Simulation summary

ordered Zr0.5Ti0.5Si (space group Amm2) was studied in PET-MAD-S 1.6 (machine-learned potential), where its formation energy equals -0.86 eV/atom.